First-principles data

Calculations on Hf2CdC (R3m) with DFT-HSE06 yield an average DOS within approximately ±0.2 eV of the Fermi level of 0.394 states/eV per atom and an average electron speed at the Fermi level of 4.912 10⁵ m/s.